Simulation summary

Q: What does DFT (r2SCAN) give for Co2AlSi2 in P-3m1?
A: The volume per atom is 12 Å^3/atom.

Q: What does DFT (LDA) give for D022-Al3Mg?
A: The volume per atom is 17 Å^3/atom.

Q: What does PET-OMAD-S (machine-learned potential) give for Mo4W5 in P-3m1, No. 164?
A: The volume per atom is 16 Å^3/atom.

Q: What does r2SCAN+rVV10 give for HgMnBr6 in C2/m?
A: The volume per atom is 28 Å^3/atom.